Simulation summary

CaMgSi2O6 (amorphous), one N2 molecule, at one cell's bottleneck, in a ring of 2 Ca, 1 Mg, 4 Si and 7 O atoms, centred 2.17 Å from the nearest atom of the undisturbed glass, closest contact N to O 2.43 Å, at the transition state | r2SCAN+rVV10 (remark: a learned potential made the glass; bonds of the glass change) | Bader charge of the molecule: -0.07 e | bond length in the molecule: 1.116 Å | largest displacement of an atom of the glass: 2.03 Å | strain energy of the glass: 0.94 eV | strain energy that stays once the gas is removed: 0.35 eV